Q: What does r²SCAN give for Ir2SnB (Pmmn)?
A: The formation energy is -0.25 eV/atom.

Q: What does r²SCAN give for GaNbWO6 (P42nm)?
A: The mean atomic volume is 10.9 Å3/atom.